Calculated properties

When KGdSn<sub>2</sub>O<sub>6</sub> [P4/mmm, tetragonal] is calculated with MACE-MPA-0 (machine-learned potential), the lowest optical phonon at the zone centre (negative if imaginary) is -98.30 cm⁻¹. When MnFeNi<sub>6</sub> [Cmmm, orthorhombic] ((001) plane strained biaxially by +1.5%) is calculated with MACE-MPA-0 (machine-learned potential), the volume is 11.4 Å³ per atom. When NaNbO2S [P4/mmm] is calculated with r2SCAN meta-GGA, the calculated band gap is 1.23 eV. We ran AM05 on ordered MgS<sub>0.6</sub>Se<sub>0.4</sub> [Cm, monoclinic] and found that its electron effective mass is 0.22 electron masses. We ran r2SCAN meta-GGA on CsKMnF<sub>4</sub> [I4mm, tetragonal] and found that its electron effective mass is 0.49 electron masses. When a 2D slab of Al<sub>3</sub>Se<sub>2</sub>S is calculated with r2SCAN meta-GGA, the electron affinity is 3.83 eV. We ran HSE06@PBE on Zr<sub>3</sub>GeO<sub>8</sub> [Amm2, orthorhombic] (constrained to the Zr<sub>3</sub>HfO<sub>8</sub> lattice) and found that its calculated band gap is 3.70 eV. We ran HSE06@PBE on Ga<sub>3</sub>P<sub>2</sub>As [P3m1, trigonal] ((0001) plane strained biaxially by +1.6%) and found that its calculated band gap is 1.73 eV. We ran revPBE on Mo2WHfN4 [P2/m] (pressurized to 8 GPa) and found that its volume is 10.4 Å³ per atom. We ran rev-vdW-DF2 on InBN<sub>2</sub> [Cmm2, orthorhombic] (remark: doubtful: the gap is so narrow that the bands may be crossed or inverted) and found that its calculated band gap is 0.08 eV. When CuPt-ordered InAs<sub>0.5</sub>Sb<sub>0.5</sub> [R3m, rhombohedral] is calculated with PET-OMAD-S (machine-learned potential), the volume is 31.4 Å³ per atom. When Ti5AlI2 [I4/mmm] (-1% uniaxial strain along [001]) is calculated with DFT-LDA (remark: doubtful: the average over energy may be far from the value at the Fermi level itself, and can even change the other way), the density of states within about 0.2 eV of the Fermi level is 1.029 states/eV per atom. We ran DFT (PBE) on PtCu<sub>2</sub> [P-3m1, trigonal] ((0001) plane strained biaxially by +1.5%) and found that its lowest optical phonon at the zone centre (negative if imaginary) is 79.83 cm⁻¹. When KBiPb2O6 [I-42m] is calculated with r2SCAN meta-GGA (remark: doubtful), the volume is 14.7 Å³ per atom. When K<sub>2</sub>Ni<sub>5</sub>Sn<sub>3</sub> [I4/mmm, tetragonal] is calculated with DFT (PBE), the lattice constant a is 4.404 Å and the lattice constant c is 21.72 Å. When zinc-blende AlP is calculated with DFT (PBE), the bulk modulus is 82 GPa. In the lab, it shows a bulk modulus of 95 GPa. We ran DFT (PBE) on ordered AlP<sub>0.75</sub>As<sub>0.25</sub> [P-4m2, tetragonal] ((001) plane strained biaxially by +2.25%) and found that its lattice constant a is 4.023 Å, its lattice constant c is 10.86 Å, its density is 2.606 g/cm³, its mean distance to the nearest neighbour is 2.419 Å, its shortest distance from As to its first shell of neighbours is 2.472 Å and its longest distance from As to its first shell of neighbours is 2.472 Å. When a 2D slab of NiSe (+4% in-plane biaxial strain) is calculated with r2SCAN meta-GGA, the work function is 4.81 eV. We ran MS2 on TaNbP2 [Pmm2] and found that its density of states within about 0.2 eV of the Fermi level is 0.165 states/eV per atom. When InAlPSb [Pmm2] (-3% uniaxial strain along [001]) is calculated with DFT (PBEsol), the lattice constant a is 4.248 Å, the lattice constant b is 4.319 Å, the lattice constant c is 5.828 Å, the density is 4.575 g/cm³, the mean distance to the nearest neighbour is 2.516 Å and the shortest distance from P to its first shell of neighbours is 2.432 Å. When Ge<sub>2</sub>Sc<sub>2</sub>S<sub>2</sub>Te<sub>3</sub> [Cm, monoclinic] is calculated with DFT (PBE), the electron effective mass is 0.59 electron masses. When zinc-blende ZnS [F-43m, cubic] ((111) plane strained biaxially by -1%) is calculated with PET-OMAD-S+D3(BJ) (machine-learned potential), the energy relative to the unstrained cell is 1.851 meV/atom and the mean in-plane stress, positive in tension is -1.625 GPa. We ran rev-vdW-DF2 on Sn2S3Se [P3m1] (at 4 GPa) and found that its volume is 21.7 Å³ per atom. We ran PET-OMat-S (machine-learned potential) on Nb4FeS8 [F-43m] and found that its longitudinal speed of sound in a polycrystal is 4.740 km/s, its transverse speed of sound in a polycrystal is 1.865 km/s and its elastic Debye temperature is 233.4 K.